Calculated properties

Within RPBE on rescaled r2SCAN geometries, a free-standing 1.3 nm thick (0001) film of TaN (space group P-6m2) (9 atomic layers, both faces Ta-terminated, with 6.7 Cl atoms/nm² adsorbed in an ordered layer on the top face, 300 K, current along [11-20]) (remark: not checked against measurements; a slightly lower magnetic state may exist; the adsorbed atoms are so close that they probably repel and overlap; for the clean film: functionals differ widely on its moments) is found to have a ratio to the clean film's ballistic conductance (along the same crystal direction) of 0.547.